First-principles data

1. Ge in Ia-3, (110) surface, 4.9 Å film, hydrogen-capped: GGA-PBE (remark: doubtful: it includes the strain energy of another functional's geometry) surface formation energy with respect to the bulk and H2 molecules 0.180 J/m^2
2. orthorhombic SiGe in Amm2, (010) slab, 9.9 Å film, hydrogen-capped: LDA (remark: doubtful: it includes the strain energy of another functional's geometry) surface formation energy with respect to the bulk and H2 molecules 0.188 J/m^2
3. Si in C2/m, (001) surface, 11.1 Å film, hydrogen-capped: PET-OMAD-S (machine-learned potential) surface formation energy with respect to the bulk and H2 molecules -0.024 J/m^2
4. 4H-SiC in P63mc, (10-10) surface, 10.7 Å film, hydrogen-capped: MACE-MPA-0 (machine-learned potential) surface formation energy with respect to the bulk and H2 molecules -0.388 J/m^2